Compound & Symmetry & Functional & Result \\
\hline
CoMnO$_{4}$ & P2/m & r2SCAN+U+rVV10 & electron mass within layers 0.92 m_e; electron density of states mass 0.68 m_e; effective density of conduction states at 300 K 1.4e+19 per cm³; distance to the next conduction band of its spin 0.86 eV; distance to the conduction bottom of the other spin 0.20 eV; hole mass 3.1 m_e \\
MgMoF$_{6}$ & C2/m & r2SCAN+U+rVV10 & electron mass within layers 23 m_e; electron density of states mass 22 m_e; effective density of conduction states at 300 K 2.6e+21 per cm³; distance to the next conduction band of its spin 1.14 eV; hole mass 14 m_e; hole mass within layers 9.4 m_e \\
VOF$_{3}$ (vanadium trifluoride oxide) & Cm & r2SCAN+rVV10 & electron mass within layers 31 m_e; electron density of states mass 18 m_e; effective density of conduction states at 300 K 1.9e+21 per cm³; distance to the next conduction band 0.05 eV; hole mass 6.1 m_e; hole mass within layers 5.8 m_e \\
SrMg$_{5}$Br$_{12}$ & C2/m & r2SCAN+rVV10 & electron mass within layers 0.29 m_e; electron density of states mass 0.31 m_e; effective density of conduction states at 300 K 4.4e+18 per cm³; distance to the next conduction band 0.97 eV; hole mass 1.3 m_e; hole mass within layers 4.0 m_e \\